DFT results

| Crystal | System | Theory | Remark | Result |
|---|---|---|---|---|
| beta-molybdenum monoboride | (001) surface, film 9.2 angstroms in thickness | PW91 | - | density of states within about 0.2 eV of the Fermi energy 0.640 states/eV per atom |
| Mo3TaSe8 | neutral Se vacancy (V_Se) (site 4 of 4) in a sheet, supercell size: 36 atoms | PBEsol | doubtful | workfunction 5.41 eV |